According to r²SCAN, monoclinic MoFeP (molybdenum iron phosphide) (space group P21/m, monoclinic) has a cell volume per atom of 12.1 Å3/atom.
According to r²SCAN, trigonal Ga2Sr3SbO9 (space group P-3m1, trigonal) has a cell volume per atom of 12.1 Å3/atom.
According to r²SCAN, orthorhombic Y-Ir-Zn compound Y2Ir2Zn (space group Immm, orthorhombic) has a cell volume per atom of 19.9 Å3/atom.
According to r2SCAN+rVV10, monoclinic C8H8F6N2O4S2 (space group Cc, monoclinic) has a cell volume per atom of 10.7 Å3/atom.
According to r2SCAN+U, monoclinic PuCaO2Br (space group P21/m, monoclinic) has a cell volume per atom of 21.6 Å3/atom.
At the r2SCAN+rVV10 level, tetragonal Cs-Cd-Bi compound CsCdBi (space group P4/nmm, tetragonal) shows a cell volume per atom of 37.9 Å3/atom.
At the r²SCAN level, tetragonal MgPt7As2 (magnesium platinum arsenide) (space group I4/mmm, tetragonal) shows a cell volume per atom of 16.3 Å3/atom.
At the r²SCAN level, orthorhombic Ca-Ir-Ga compound Ca4IrGa3 (space group Pmm2, orthorhombic) shows a cell volume per atom of 25.2 Å3/atom.